r2SCAN+rVV10 gives HCl adsorbed on amorphous SiO2 with 2.1 OSiMe3 and 2.1 OH per nm² (coverage 0.69 per nm², intact) (remark: one small patch, and a learned potential made the glass; the surface is metastable, as it has a lower form) a shortest hydrogen bond (Cl-H···O, from the adsorbate's H to the acceptor) of 1.78 Å and a largest change in Cl-H bond length on adsorption of 0.032 Å. r2SCAN+rVV10 predicts that tetramethylethylenediamine adsorbed on hydroxylated α-Al2O3(0001), with 15.3 bridging OH per nm² (intact molecule, surface coverage 0.73 nm^-2) has a shortest hydrogen bond (O-H···N, from the surface's H to the acceptor) of 1.86 Å and a largest change in C-N bond length on adsorption of 0.011 Å. r2SCAN+rVV10 predicts that HCOOH adsorbed on a β-Si₃N₄(0001) surface terminated with 6.0 NH₂ nm⁻² and 6.0 NH nm⁻² (intact molecule, surface coverage 0.67 nm^-2) has a shortest hydrogen bond (O-H···N, from the adsorbate's H to the acceptor) of 1.52 Å, a largest change in O-H bond length on adsorption of 0.101 Å, a largest change in C-O bond length on adsorption of -0.034 Å and a largest change in C-H bond length on adsorption of 0.005 Å. r2SCAN+rVV10 gives NEt3 adsorbed on TiN(111), with a full layer of NH in the places of the next N (intact molecule, surface coverage 1.08 nm^-2) (remark: an idealized termination) a shortest hydrogen bond (N-H···N, from the surface's H to the acceptor) of 2.16 Å and a largest change in C-H bond length on adsorption of -0.013 Å.